DFT results

* InGaZnO₄ quenched into the amorphous state at 270 K ps⁻¹, Ga atom (bonded to 5 O; 3.56 Å from the defect) at an O vacancy holding one H (charge +1; as H on metal; the missing O was bonded to 2 In and 2 Zn; nearest metals Zn at 1.7 Å, Zn at 2.0 Å, In at 2.1 Å, In at 3.0 Å and In at 3.5 Å): HSE06 on r2SCAN geometries (remark: such values missed their lab check; a learned potential made the glass) ⁷¹Ga QCC (C_Q) 23.1 MHz